{"compound": "(110)-oriented MoNb2W surface", "space_group": "P4/mmm", "system": "9.0 Å film", "method": "HSE06", "theoretical VBM–CBM gap [eV]": 0.0}